polar Pca2₁ phase of HfO2 with 3.12 cat.% Sc and 3.12 cat.% V, at zero stress, single quasirandom Hf30ScVO64 supercell without domain walls, tensor axes: 1 long axis, 3 along P (P = 0 in fluorite) | PBEsol (remark: not checked against measurements) | piezoelectric constant d33: -1.7 pm/V | piezoelectric constant d31: -5.9 pm/V | piezoelectric constant d32: -2.2 pm/V | piezoelectric constant d15: -4.2 pm/V | piezoelectric constant d24: 7.8 pm/V | piezoelectric constant d33,f of a clamped film (along c): -3.93 pm/V
polar Pca2₁ phase of HfO2 with 3.12 cat.% La and 3.12 cat.% P, at zero stress, single quasirandom Hf30LaPO64 supercell without domain walls, tensor axes: 1 long axis, 3 along P (P = 0 in fluorite) | r2SCAN (remark: not checked against measurements) | piezoelectric constant d33: -1.0 pm/V | piezoelectric constant d31: -5.2 pm/V | piezoelectric constant d32: -1.8 pm/V | piezoelectric constant d15: -3.2 pm/V | piezoelectric constant d24: 7.1 pm/V | piezoelectric constant d33,f of a clamped film (along c): -3.19 pm/V